HSE06 on r2SCAN geometries predicts that an In atom (bonded to 4 O; 3.99 Å from the defect) at interstitial H (charge -1; as H on metal; nearest metals Zn at 1.7 Å, In at 2.1 Å, Zn at 2.9 Å, In at 2.9 Å and Ga at 3.3 Å) in low-density amorphous InGaZnO4 (4.75 g/cm³) (remark: such values missed their lab check, which had only other elements; a learned potential made the glass; usually not the lowest form at this charge; the sign means little, as η is near 1) has a quadrupole coupling C_Q of ¹¹⁵In of 142 MHz.
r2SCAN on r2SCAN+rVV10 geometries gives a C atom (bonded to H and 2 C, and to O of the surface) of intact adsorbed benzaldehyde on Ru(0001)-(2×2) with 0.25 ML of O in hcp sites (coverage 0.99 per nm²) (remark: a bond of the surface opens) a Bader charge of C (ground state) of 0.51 e, a Bader charge of C (with the core hole, counting its charge) of -0.59 e and an adsorbate's gain of Bader electrons with the core hole (which overstates the charge transfer) of 1.12.
ωB97M-V//ωB97X-D3(BJ) gives dissociative ionization of gaseous CFClI2 into CFClI + I⁺ + 2 e⁻ by electron impact a thermochemical threshold energy at 0 K of 12.11 eV.
RPBE//rev-vdW-DF2 gives the reaction Rh(CH2CHCH2)3* + O* → Rh(CH2CHCH2)2(CH2CHCH)* + OH* on Rh(111) (remark: this method puts whole depositions too far uphill) a reaction energy (each species adsorbed separately) of -0.84 eV.
r2SCAN meta-GGA gives a pair made of a P dopant on a Si site and a C dopant on a Si site in α-quartz SiO2 (charge +1) a Bader charge of O (one atom 4.8 Å from the defect's centre) of -1.62 e.
DFT (PBEsol) gives migration of the B interstitial in wurtzite AlN in P6_3mc (path: the lowest for long-range travel within one plane, charge +3) (remark: not checked against measurements) a migration barrier of 1.14 eV, a migration volume (positive if pressure raises the barrier) of 1.8 Å³, a slope of the migration barrier with tensile biaxial strain in the (001) plane of -113 meV/%, a slope of the migration barrier with tensile strain under uniaxial stress along [100] (minimum over orientations) of -65 meV/% and a slope of the migration barrier with tensile strain under uniaxial stress along [100] (maximum over orientations) of 4 meV/%.
PBEsol ΔSCF on r2SCAN+rVV10 geometries gives a surface Al atom (bonded to 3 O and Cl; 2.1 Å below the surface's top heavy atom; one of 7 alike) of chlorinated α-Al2O3(0001), with 5.1 terminal Cl and 5.1 bridging OH per nm² (remark: its lab check passed, but had no case like this) a core-level Al 2p3/2 binding-energy shift (relative to the substrate's own line) of -0.04 eV.
r2SCAN+rVV10 gives Pca21-phase HfO2 in which Ce fills adjacent cation planes normal to b in turn, on 6.25% of the cation sites (stress-free, Hf30Ce2O64 cell) a lattice constant a of 5.252 Å, a lattice constant b of 5.047 Å and a lattice constant c of 5.070 Å.
r2SCAN meta-GGA gives an H atom (neighbours In at 1.85 Å (which has 4 O), In at 2.12 Å (5 O); nearest O at 2.67 and 2.72 Å) at an O vacancy holding one H (charge +1; as H on metal; the missing O was bonded to 3 In and 1 Ga; nearest metals In at 1.9 Å, In at 2.2 Å, In at 2.6 Å, Ga at 2.7 Å and In at 3.8 Å) in amorphous In-Ga-Zn oxide (In:Ga:Zn = 3:2:1) (remark: such values missed their lab check, which had only other elements; a learned potential made the glass) a quadrupole coupling C_Q of ²H of 0.035 MHz and a field-gradient asymmetry η of 0.58.
harmonic transition-state theory on RPBE//rev-vdW-DF2 predicts that the reaction CH3CH2CH2C* → CH3CH2CHC* + H* on Si-terminated ZrSi2(021) (axes c < a < b) has a log10 of the forward rate constant in s⁻¹ (200 °C) of 3.1, a log10 of the forward rate constant in s⁻¹ (300 °C) of 4.7, a log10 of the forward rate constant in s⁻¹ (400 °C) of 5.9 and a log10 of the backward rate constant in s⁻¹ (300 °C, per site at unit coverages) of 6.9.
HSE06 ΔSCF on r2SCAN+rVV10 geometries gives a C atom (bonded to 3 H and C; the lower in binding energy of 2 such; one of 2 alike) of gaseous 2,4-dimethyl-1,3-pentadiene (Hdmpd) (isolated molecule) a core-level C 1s binding energy (from the vacuum level, calibrated to one measured line) of 290.46 eV and a core-level C 1s binding-energy shift (relative to C bonded to 4 H in gaseous CH4) of -0.38 eV.
PBE0-D3(BJ)//ωB97X-D3(BJ) predicts that the gas-phase dissociative electron attachment e⁻ + SnMe2I → SnMeI⁻ + CH3 (remark: not checked against measurements) has a thermochemical threshold energy at 0 K of 0.02 eV.
rev-vdW-DF2 gives the surface reaction CoH(PF3)3_ads → Co(PF3)3_ads + H_ads on CoSi(100), Co/Si termination (remark: this method puts whole depositions too far uphill) a reaction energy (each species adsorbed separately) of 0.01 eV.
r2SCAN+rVV10 predicts that a T-phase (P42/nmc) HfO2 (101) film with 5 layers of metal ions and vacuum on both sides (indexed on a 3.6 × 3.6 × 5.2 Å cell, with 1 × (O replaced by 2 Cl) on each face per 45 Å² cell) (remark: not checked against measurements) has a mean bond length of O bound to 4 cations (at the surface) of 2.16 Å and a mean Bader charge of O bound to 4 cations (at the surface) of -1.31 e.
PBE0-D3(BJ)//ωB97X-D3(BJ) gives the reaction CClBr(g) + e⁻ → CBr⁺(g) + Cl(g) + 2e⁻ a thermochemical threshold energy at 0 K of 12.34 eV.
HSE06 hybrid DFT predicts that wurtzite-type AlN with B substituting 16.7% of the cations in c-axis-oriented columns (stress-free, Al40B8N48 cell) has a static permittivity perpendicular to c (at fixed strain) of 8.27 and a static permittivity along c (at fixed strain) of 9.61.
RPBE at r2SCAN's lattice gives C on Si's site next to a vacancy of Si in 4H-SiC in P63mc (4H polytype, charge -1, Cs symmetry, local vibrational mode: the 3rd highest of 3, mostly of atoms other than the defect's C, in a phonon gap) (remark: its lab check passed, but had no case like this; the ground state's spin is unsure) a harmonic wavenumber of 661 cm-1.
RPBE + a wind-force scattering model predicts that the jump of one solute V atom into a neighboring Cu vacancy in Cu in Fm-3m (2.53 Å jump with fractional vector 0, 0.5, 0.5) (remark: the same calculation in r2SCAN missed its lab check; the functionals differ widely; not relaxed in its magnetic state) has an electron-wind coefficient K, the wind's effective charge times the resistivity (negative if pushed along the electron flow) (current along the jump) of -534 μΩ cm.
ωB97M-V//PBE0-D3(BJ) predicts that the gas-phase reaction Ru(MeCp)(dmpd) + NH3 → Ru(dmpd)(NH2) + MeCpH (dmpd: 2,4-dimethylpentadienyl) (remark: not checked against measurements) has a reaction enthalpy at 298 K of 246.6 kJ/mol, a Gibbs energy of reaction at 298 K and 1 bar of 233 kJ/mol, a Gibbs energy of reaction at 500 K and 1 bar of 223 kJ/mol and a Gibbs energy of reaction at 700 K and 1 bar of 214 kJ/mol.
harmonic transition-state theory on RPBE//rev-vdW-DF2 predicts that surface decomposition of N(CH3)2* to CH3NCH2* + H* on the Al termination of RuAl(100) has a log10 of the forward rate constant in s⁻¹ (200 °C) of 2.6, a log10 of the forward rate constant in s⁻¹ (300 °C) of 4.5, a log10 of the forward rate constant in s⁻¹ (400 °C) of 5.9 and a log10 of the backward rate constant in s⁻¹ (300 °C, per site at unit coverages) of 7.3.
r2SCAN meta-GGA gives F on O's site in a stack of amorphous Al2O3 between TaN(001) electrodes (2.0 Å from the electrode's outer plane at interface 1, at a site bonded to 2 Al + 1 Ta, 8.0×10¹³ per cm²) (remark: one site in one model; only its sign was checked against measurements) a shift of the electron barrier (positive if the effective work function rises) of -0.22 eV.
r2SCAN+rVV10 gives Au6 cluster on defective freestanding 1L-MoS2, with 1 of every 16 top-face S atoms missing (lowest heaped or upright form) a shortest Au-Au distance within the cluster of 2.58 Å, a shortest distance to a surface S atom of 2.29 Å, a net Bader charge on the cluster of -0.25 e, a net Hirshfeld spin moment on the cluster of 0.0 μB and an adhesion energy against the free cluster frozen in this shape (positive if bound) of 5.36 eV.
RPBE//rev-vdW-DF2 gives surface decomposition of SiHI3* to SiI3* + H* on the Si termination of tetragonal-phase MoSi2(112) (remark: further bonds break past the saddle) an energy of the transition state relative to the gas-phase reactant of 0.55 eV.
LAK on r2SCAN geometries gives an O atom (bonded to 3 Ga; to 2 In and 2 Ga without the defect; 2.80 Å from the defect) at interstitial H (charge -1; as a hydroxyl; nearest metals Ga at 2.5 Å, In at 2.6 Å, Ga at 2.7 Å, In at 2.7 Å and In at 3.5 Å) in amorphous In-Ga oxide (In:Ga = 1:2) (remark: such values missed their lab check; a learned potential made the glass; metals trap two of the electrons, and in HSE06 such forms are almost never as stable as charge +1; includes a lasting rearrangement of the glass) a quadrupole coupling C_Q of ¹⁷O of 4.64 MHz.